Calculated properties

- La2H4S [R-3m]: r2SCAN meta-GGA m*_DOS (electrons) 3.2 m_e, Nc at 300 K 1.4e+20 cm⁻³, gap to the next-higher conduction band 0.27 eV, effective mass (holes) 0.46 m_e, hole density-of-states effective mass 0.67 m_e, valence-band effective DOS at 300 K 1.4e+19 cm⁻³
- VO2 [C2/c]: r²SCAN+U m*_DOS (electrons) 4.0 m_e, Nc at 300 K 2e+20 cm⁻³, energy separation to the next conduction band of the same spin 0.00 eV, energy separation to the opposite-spin conduction band minimum 0.68 eV, effective mass (holes) 4.8 m_e, hole density-of-states effective mass 3.0 m_e
- CoSbP [P2_1/c]: r2SCAN meta-GGA m*_DOS (electrons) 1.4 m_e, Nc at 300 K 4.2e+19 cm⁻³, gap to the next-higher conduction band 0.00 eV, effective mass (holes) 0.38 m_e, hole density-of-states effective mass 0.80 m_e, valence-band effective DOS at 300 K 1.8e+19 cm⁻³
- Ba6Y2W3O18 [R-3m]: r2SCAN meta-GGA m*_DOS (electrons) 6.7 m_e, Nc at 300 K 4.3e+20 cm⁻³, gap to the next-higher conduction band 0.05 eV, effective mass (holes) 4.1 m_e, hole density-of-states effective mass 5.2 m_e, valence-band effective DOS at 300 K 3e+20 cm⁻³
- Sr2AlSbTe5 [Cmc2_1]: r²SCAN+rVV10 m*_DOS (electrons) 0.88 m_e, Nc at 300 K 2.1e+19 cm⁻³, gap to the next-higher conduction band 0.00 eV, effective mass (holes) 0.43 m_e, hole density-of-states effective mass 0.72 m_e, valence-band effective DOS at 300 K 1.5e+19 cm⁻³
- TlScSnF6 [P3]: r2SCAN meta-GGA m*_DOS (electrons) 1.9 m_e, Nc at 300 K 6.4e+19 cm⁻³, gap to the next-higher conduction band 0.49 eV, effective mass (holes) 4.0 m_e, hole density-of-states effective mass 6.0 m_e, valence-band effective DOS at 300 K 3.7e+20 cm⁻³
- NaBa2AcSe4 [P2/m]: r²SCAN+rVV10 m*_DOS (electrons) 0.64 m_e, Nc at 300 K 1.3e+19 cm⁻³, gap to the next-higher conduction band 1.52 eV, effective mass (holes) 1.4 m_e, hole density-of-states effective mass 3.0 m_e, valence-band effective DOS at 300 K 1.3e+20 cm⁻³
- Sr2Ca2As2O [I4/mmm]: r²SCAN+rVV10 m*_DOS (electrons) 0.34 m_e, Nc at 300 K 5e+18 cm⁻³, gap to the next-higher conduction band 1.02 eV, effective mass (holes) 0.53 m_e, hole density-of-states effective mass 2.3 m_e, valence-band effective DOS at 300 K 8.6e+19 cm⁻³
- SrPdRhO6 [P312]: r2SCAN meta-GGA m*_DOS (electrons) 12 m_e, Nc at 300 K 1.1e+21 cm⁻³, energy separation to the next conduction band of the same spin 0.22 eV, effective mass (holes) 1.7 m_e, hole density-of-states effective mass 3.9 m_e, valence-band effective DOS at 300 K 1.9e+20 cm⁻³
- C20H24Cl2N8Ru [I4]: r²SCAN+rVV10 m*_DOS (electrons) 10 m_e, Nc at 300 K 8.4e+20 cm⁻³, gap to the next-higher conduction band 0.01 eV, effective mass (holes) 29 m_e, hole density-of-states effective mass 20 m_e, valence-band effective DOS at 300 K 2.3e+21 cm⁻³
- K3Y2ScS6 [C2/m]: r²SCAN+rVV10 m*_DOS (electrons) 1.5 m_e, Nc at 300 K 4.7e+19 cm⁻³, gap to the next-higher conduction band 0.29 eV, effective mass (holes) 0.85 m_e, hole density-of-states effective mass 1.6 m_e, valence-band effective DOS at 300 K 5.2e+19 cm⁻³
- Cs2TlMoF6 [Fm-3m]: r²SCAN+U m*_DOS (electrons) 1.4 m_e, Nc at 300 K 4.1e+19 cm⁻³, energy separation to the next conduction band of the same spin 0.60 eV, energy separation to the opposite-spin conduction band minimum 0.22 eV, effective mass (holes) 42 m_e, hole density-of-states effective mass 27 m_e